Calculated properties

compound; system; method; remark; result
helium–germanium neutral-atom pair in isolation; lowest electronic state found, classical scattering, repulsive part of the potential, Ge projectile on a stationary He target, lab-frame energy; scalar-relativistic r²SCAN; not checked against measurements; "nuclear contribution to the stopping cross section at 1915 eV 254 eV Å²; nuclear contribution to the stopping cross section at 5744 eV 361 eV Å²; nuclear contribution to the stopping cross section at 19146 eV 455 eV Å²; nuclear contribution to the stopping cross section at 57437 eV 496 eV Å²"
tungsten–thallium neutral-atom pair in isolation; lowest electronic state found, classical scattering, repulsive part of the potential, Tl projectile on a stationary W target, lab-frame energy; scalar-relativistic r²SCAN; not checked against measurements; "nuclear contribution to the stopping cross section at 211 eV 622 eV Å²; nuclear contribution to the stopping cross section at 634 eV 1220 eV Å²; nuclear contribution to the stopping cross section at 2112 eV 2400 eV Å²; nuclear contribution to the stopping cross section at 6335 eV 4200 eV Å²"
an isolated pair of neutral V and Rh atoms; lowest electronic state found, classical scattering by the repulsive part of the potential, Rh striking V at rest, by laboratory energy; scalar-relativistic r²SCAN; not checked against measurements; "nuclear contribution to the stopping cross section at 302 eV 487 eV Å²; nuclear contribution to the stopping cross section at 906 eV 950 eV Å²; nuclear contribution to the stopping cross section at 3020 eV 1810 eV Å²; nuclear contribution to the stopping cross section at 9060 eV 2830 eV Å²"
an isolated pair of neutral Cl and Pt atoms; lowest electronic state found, classical scattering by the repulsive part of the potential, Pt striking Cl at rest, by laboratory energy; scalar-relativistic r²SCAN; not checked against measurements; "nuclear contribution to the stopping cross section at 650 eV 685 eV Å²; nuclear contribution to the stopping cross section at 1951 eV 1320 eV Å²; nuclear contribution to the stopping cross section at 6503 eV 2420 eV Å²; nuclear contribution to the stopping cross section at 19509 eV 3740 eV Å²"
an isolated pair of neutral Cl and Hf atoms; lowest electronic state found, classical scattering by the repulsive part of the potential, Hf striking Cl at rest, by laboratory energy; scalar-relativistic r²SCAN; not checked against measurements; "nuclear contribution to the stopping cross section at 603 eV 691 eV Å²; nuclear contribution to the stopping cross section at 1810 eV 1270 eV Å²; nuclear contribution to the stopping cross section at 6035 eV 2230 eV Å²; nuclear contribution to the stopping cross section at 18105 eV 3470 eV Å²"
hydrogen–lead neutral-atom pair in isolation; lowest electronic state found, classical scattering, repulsive part of the potential, H projectile on a stationary Pb target, lab-frame energy; scalar-relativistic r²SCAN; not checked against measurements; "nuclear contribution to the stopping cross section at 100 eV 1.25 eV Å²; nuclear contribution to the stopping cross section at 301 eV 1.84 eV Å²; nuclear contribution to the stopping cross section at 1005 eV 2.38 eV Å²; nuclear contribution to the stopping cross section at 3015 eV 2.60 eV Å²"
copper–molybdenum neutral-atom pair in isolation; lowest electronic state found, classical scattering, repulsive part of the potential, Mo projectile on a stationary Cu target, lab-frame energy; scalar-relativistic r²SCAN; not checked against measurements; "nuclear contribution to the stopping cross section at 251 eV 469 eV Å²; nuclear contribution to the stopping cross section at 753 eV 886 eV Å²; nuclear contribution to the stopping cross section at 2510 eV 1670 eV Å²; nuclear contribution to the stopping cross section at 7530 eV 2710 eV Å²"
an isolated pair of neutral N and Br atoms; lowest electronic state found, classical scattering by the repulsive part of the potential, N striking Br at rest, by laboratory energy; scalar-relativistic r²SCAN; not checked against measurements; "nuclear contribution to the stopping cross section at 118 eV 75.1 eV Å²; nuclear contribution to the stopping cross section at 353 eV 131 eV Å²; nuclear contribution to the stopping cross section at 1175 eV 200 eV Å²; nuclear contribution to the stopping cross section at 3526 eV 261 eV Å²"
titanium–cadmium neutral-atom pair in isolation; lowest electronic state found, classical scattering, repulsive part of the potential, Ti projectile on a stationary Cd target, lab-frame energy; scalar-relativistic r²SCAN; not checked against measurements; "nuclear contribution to the stopping cross section at 143 eV 256 eV Å²; nuclear contribution to the stopping cross section at 428 eV 462 eV Å²; nuclear contribution to the stopping cross section at 1426 eV 833 eV Å²; nuclear contribution to the stopping cross section at 4277 eV 1290 eV Å²"
yttrium–tungsten neutral-atom pair in isolation; lowest electronic state found, classical scattering, repulsive part of the potential, W projectile on a stationary Y target, lab-frame energy; scalar-relativistic r²SCAN; not checked against measurements; "nuclear contribution to the stopping cross section at 307 eV 659 eV Å²; nuclear contribution to the stopping cross section at 920 eV 1310 eV Å²; nuclear contribution to the stopping cross section at 3068 eV 2510 eV Å²; nuclear contribution to the stopping cross section at 9203 eV 4180 eV Å²"